Computed values

La2Cu3Pd3Ni4 in Cmmm; SCAN+rVV10 (remark: doubtful: it includes the strain energy of another functional's geometry); ΔH_mix relative to LaPd3Ni2 (P6/mmm) and LaCu3Ni2 (P6/mmm) -23.72 meV/atom
monoclinic Ta2Nb5 in C2/m, neutral Nb-on-Ta antisite (Nb(Ta)), supercell size: 28 atoms, chemical potential limit: Nb-rich; r2SCAN+SOC (remark: doubtful: it includes the strain energy of another functional's geometry); formation energy E_f 0.0 eV